Calculated properties

compound  case  theory  bond length from La to the ligand's carboxyl O [Å]  shortest bond length from La to water [Å]  longest bond length from La to water [Å]
dication [La(C3H3O4)(H2O)8]²⁺ in water  tricapped trigonal prismatic, singlet, ligand bound by 1 carboxyl O, protonated at carboxyl O; ligand, in any protonation state: malonate  B3LYP-D4/C-PCM with no outer waters  2.582  2.643  2.682